{"compound": "S segregant at the Σ3 (111)[11̄0] STGB in bcc Mo", "system": "area per solute atom of 0.69 nm²", "method": "PBEsol", "remark": "the same calculation in r2SCAN missed its lab check", "segregation energy from a substitutional site in bulk Mo (negative if bound) (most stable site) [eV]": -2.00}